| Crystal | Symmetry | System | Theory | Result | experiment |
|---|---|---|---|---|---|
| HfSiC$_2$ | #186 | - | DFT-PBEsol | m$_e$* 0.49 mₑ | - |
| VTl$_2$LiF$_6$ | #15 | - | DFT-r2SCAN | maximum atom-resolved spin moment 1.860 μ_B | - |
| ScSbSe$_2$Te | - | 2D sheet, under an in-plane biaxial strain of +1% | DFT-PBE | total energy per atom referenced to zero strain 1.355 meV per atom; average in-plane stress σ$_{2D}$ (+ tensile, − compressive) 0.854 N/m | - |
| SiO2 | P6222 | +0.5% uniaxial strain along [0001] | DFT-r2SCAN | m$_e$* 0.52 mₑ | SiO2 (amorphous): electron mass = 0.5 m_e (film, tunnelling effective mass, thermally grown thin oxide, Fowler-Nordheim tunnelling) |